DFT results

## BiPd₄Pt₄ (I4/mmm), (1 0 0) surface, 12.7 Å film
HISS results
remark: doubtful: it includes the strain energy of another functional's geometry
γ_surf: 1.59 J/m^2

## PdRh₂ (I4/mmm), (1 0 0) surface, 8.1 Å film
r²SCAN results
average nearest-neighbour interatomic distance: 2.591 Å
slab thickness between the outermost nuclei: 6.663 Å
shortest nearest-neighbor distance: 2.515 Å

## Ir₅MgMo₄ (P4/mmm), neutral V(Mo) (site 2 of 2), 40-atom cell, from the pure elements
r2SCAN+SOC results
remark: doubtful: it includes the strain energy of another functional's geometry
formation energy E_f: 3.04 eV

## AgAl₂MgSr (Imm2), (0 1 0) surface, 9.0 Å film
HSE12s results
remark: doubtful: it includes the strain energy of another functional's geometry
γ_surf: 0.86 J/m^2

## AlRu₃Ta₂ (P4/mmm), (1 0 1) surface, 11.8 Å film
BEEF-vdW results
remark: doubtful: it includes the strain energy of another functional's geometry
γ_surf: 2.96 J/m^2

## C₄NbTa₂Ti (P4mm), (1 1 0) surface, 4.4 Å film
r²SCAN results
average nearest-neighbour interatomic distance: 2.138 Å
slab thickness between the outermost nuclei: 2.298 Å
shortest nearest-neighbor distance: 2.120 Å

## CoCuLa₂O₆ (R-3), neutral Oᵢ, 40-atom cell
HSEsol results
net magnetic moment of the simulation cell (spin only): 8 μB
maximum local spin moment: 1.006 μB

## CuPt₂ (Cmcm)
GGA-PBEsol results
ΔEf: -0.10 eV atom⁻¹